amorphous Ge72Ti12Hf10Te6 oxide
functional: r2SCAN+rVV10
remark: a learned potential made the glass
mass per unit volume: 4.414 g/cm3
modulus of elasticity: 58.8 GPa
⟨CN_cation⟩: 4.37
avg. bond length: 1.821 Å
formation energy E_f: -2.06 eV per atom

amorphous Zn0.64In0.18Sn0.18O1.27
functional: r2SCAN+rVV10
remark: a learned potential made the glass
mass per unit volume: 6.160 g/cm3
modulus of elasticity: 105 GPa
⟨CN_cation⟩: 4.76
avg. bond length: 2.046 Å
formation energy E_f: -1.65 eV per atom

amorphous Hf0.68Y0.32O1.84
functional: r2SCAN+rVV10
remark: a learned potential made the glass
mass per unit volume: 8.214 g/cm3
modulus of elasticity: 144 GPa
⟨CN_cation⟩: 6.54
avg. bond length: 2.180 Å
formation energy E_f: -3.79 eV per atom

amorphous Zn0.63Sn0.37O1.37
functional: DFT-r2SCAN
remark: a learned potential made the glass
total dielectric constant (electronic + ionic): 14.3

amorphous Ta0.73Zr0.22Al0.05O2.34
functional: DFT-r2SCAN
remark: a learned potential made the glass
total dielectric constant (electronic + ionic): 21.0

amorphous Co0.86Nb0.14
functional: DFT-r2SCAN
remark: a learned potential made the glass
mass per unit volume: 8.915 g/cm3
mean coordination number: 12.5
avg. bond length: 2.571 Å
formation energy E_f: 0.0854 eV per atom

amorphous Hf0.54Si0.27Zr0.19O2
functional: r2SCAN with HSE06's shift
remark: a learned potential made the glass
calculated Tauc gap energy ET: 5.44 eV
real part of the refractive index at 633 nm: 1.942

amorphous silicon aluminum boron oxynitride (Al/(Si+Al+B) = 0.19, B/(Si+Al+B) = 0.06, N/(N+O) = 0.12)
functional: DFT-r2SCAN
remark: a learned potential made the glass
total dielectric constant (electronic + ionic): 4.80